Q: What does HSE give for the B_N defect in cubic BN [F-43m, cubic] (charge +1, spin 1/2, about Cs symmetry, nucleus: B with 4 N at 1.55 to 1.59 Å, 3.85 Å from the atom with the most spin) (remark: the ground state is unsure)?
A: The nuclear quadrupole coupling constant of ¹¹B is 0.53 MHz, the EFG asymmetry (Vxx − Vyy)/Vzz is 0.17, the Voronoi spin population of the atom is 0.014 electrons, the s-projected spin magnetization within the atom's PAW sphere is 0.002 electrons and the l = 1 component of the spin population in the atom's PAW sphere is 0.011 electrons.